Simulation summary

Compound; Case; Theory; Remark; net areal density of Co atoms added per cycle at 100 °C [atoms/nm²]; net areal density of Si atoms added per cycle at 100 °C [atoms/nm²]; net areal density of Co atoms added per cycle at 200 °C [atoms/nm²]; net areal density of Si atoms added per cycle at 200 °C [atoms/nm²]
thermal atomic layer deposition of CoSi2 from CoCl2, followed by SiHCl3 and then H2, on the mixed Co/Si-terminated CoSi2(110) surface; doses: 10 Pa for 2 s then 100 Pa for 10 s then 100 Pa for 10 s, with 5 s purges; a mean-field microkinetic model on RPBE//rev-vdW-DF2 (worse than guessing on published processes); "this model missed its lab check; growth may be false or begin too cold, as the functionals may put it too far downhill; growth from the precursor alone may be false; some by-products' volatility is assumed; no growth of CoSi2"; 0.13; 0.00; 0.14; 0.075